Computed values

Formula	Space group	Theory	Remark	Excess enthalpy over a mechanical mixture of R-3m Ba<sub>3</sub>Sc<sub>4</sub>O<sub>9</sub> and R-3m Sr<sub>3</sub>Sc<sub>4</sub>O<sub>9</sub> [meV/atom]
rhombohedral BaSr<sub>2</sub>Sc<sub>4</sub>O<sub>9</sub>	R-3m	r²SCAN	doubtful: the cell and its end members may not have kept one structure	-7.366
rhombohedral Ba<sub>2</sub>SrSc<sub>4</sub>O<sub>9</sub>	R-3m	SevenNet-0 (machine-learned potential)	doubtful: the cell and its end members may not have kept one structure	14.62